Simulation summary

Within r2SCAN, cubic AuPb3 (Pm-3m) is found to have a vF (rms) of 9.77 10⁵ m/s. triclinic Mg8V5O16 (P1) was studied in r²SCAN+U, where its volume per atom equals 10.1 Å³ per atom. rhombohedral Bi10Se3 (R-3m) was studied in r²SCAN+rVV10, where its net magnetic moment μ equals 0.00 Bohr magnetons per atom. hexagonal LaHf3N4 (P63/mmc) was studied in G0W0@r²SCAN, where its hot-electron lifetime at 2 eV (G0W0) equals 7.0 fs, its electron inelastic mean free path λ at 2 eV in the G0W0 approximation equals 3.4 nm, its electron inelastic mean free path λ at 5 eV in the G0W0 approximation equals 0.6 nm, its hot-hole lifetime at 2 eV (G0W0) equals 3.7 fs and its inelastic scattering length of holes at 2 eV in the G0W0 approximation equals 2.45 nm. Within HSE06+D3, orthorhombic Li3RhH4 (Cmcm) is found to have a calculated electronic band gap of 0.92 eV. Within r²SCAN+rVV10, rhombohedral ordered Hg0.5Cd0.5Te0.5Se0.5 (R3m) is found to have a phonon mean-free-path at a normalised accumulated thermal conductivity of 0.5 at 300 K (Peierls–Boltzmann equation, r²SCAN) of 7.4 nm and a four-phonon scattering fraction for heat-carrying modes at 300 K from the Boltzmann transport equation with r2SCAN of 46.3 %. rhombohedral MgFe(CO3)2 (R-3) was studied in r²SCAN+U (remark: the magnetic order is undecided), where its maximum local magnetic moment equals 3.51 μB, its magnetisation μ0M equals 0.00 T and its FM stabilisation energy against the most favourable competing order equals 0.0 meV per magnetic atom. Hf3Si2 (P4/mbm) was studied in r²SCAN+rVV10, where its volume per atom equals 17.8 Å³ per atom.